DFT results

Li$_2$B$_2$O$_3$F$_2$ (space group I$\bar{4}$); DFT-r2SCAN; calculated band gap 8.12 eV
K$_2$Os$_2$O$_3$F$_9$ (space group R3); r2SCAN+rVV10; volume 14.0 Å³/atom
MgPtAl (space group Fddd), non-spin-polarized; DFT-PBE; volume 17.7 Å³/atom
PbFeO$_2$F (space group P4mm); r2SCAN+U; calculated band gap 2.59 eV
Mn$_3$AlN (space group Pm$\bar{3}$m); DFT-r2SCAN; energy of formation -0.42 eV/atom
SrEu$_4$O$_5$ (space group I4/m); DFT-r2SCAN; density 7.89 g/cm³; energy above competing phases 13 meV/atom; cohesive energy 5.48 eV/atom; states at Fermi level 0.41 per eV per atom
NbCoGe (space group P63mc), no spin; DFT-r2SCAN; volume 14.5 Å³/atom
CuInF$_6$ (space group Pnn2); DFT-r2SCAN; energy of formation -2.20 eV/atom
MnFe2O4 (space group Imma); r2SCAN+U; calculated least direct gap 1.41 eV
Cs$_2$SbBr$_6$ (space group Fm$\bar{3}$m); HSEsol; net moment 0.00 μB/atom
tungstia (WO$_3$) (space group Cmcm); r2SCAN+rVV10; net moment 0.00 μB/atom
AgPbF$_8$ (space group P$\bar{1}$); DFT-r2SCAN; calculated least direct gap 0.25 eV